DFT results

At the r2SCAN meta-GGA level, HfCo8Zn3 [P3m1] shows a mean Bader charge (Hf) of 1.58 e, a mean Bader charge (Co) of -0.28 e and a mean Bader charge (Zn) of 0.23 e. At the r²SCAN+rVV10 level, C22H20N2O8 [P-1] shows a mean Bader charge (C) of 0.32 e, a mean Bader charge (H) of 0.27 e, a mean Bader charge (O) of -1.26 e and a mean Bader charge (N) of -1.17 e.